DFT results

Calculations on Hg6SeSTe4 (No. 5) with LDA (remark: doubtful: it includes the strain energy of another functional's geometry) yield a formation energy of -0.05 eV/atom.
With MACE-MPA-0 (machine-learned potential), we obtain for TiSiO4 (No. 82) a formation energy of -3.05 eV/atom.
With SevenNet-l3i5 (machine-learned potential), we obtain for Ni3Ti2 (No. 12) a formation energy of -0.44 eV/atom.
Calculations on AgLiZr (No. 129) with HSE06 yield a formation energy of -0.01 eV/atom.
Calculations on Pb3BeS4 (No. 12) with PBEsol yield a formation energy of -0.51 eV/atom.
Calculations on TlPO4 (I-4) with SevenNet-0 (machine-learned potential) (remark: doubtful: it relaxed to a cell whose proportions differ from the given one's by over 8%) yield a formation energy of -1.59 eV/atom.
Calculations on NbHf2N (No. 65) with PBEsol yield a formation energy of -0.84 eV/atom.
Calculations on A15 AlV3 with vdW-DF-C09 (remark: doubtful) yield a formation energy of -0.11 eV/atom.